First-principles data

Formula	Case	Theory	Remark	Core-level O 1s binding-energy shift (relative to the same atom without the defect) [eV]
W(110)/monoclinic HfO2(010)/W(110) with an excess of 5.6 O atoms nm⁻²	O atom (bonded to 1 Hf at 2.01 Å and 2 W at 2.02 to 2.09 Å; 2.6 Å from the defect's centre; 1.6 Å into the monoclinic HfO2(010) from the electrode's outer plane) at interstitial N (1.7 Å into the monoclinic HfO2(010) from the electrode's outer plane) in a stack	LAK ΔSCF on r²SCAN geometries	atoms' shifts narrowly missed their lab check; one small model of the interface; atoms move off their sites	-0.61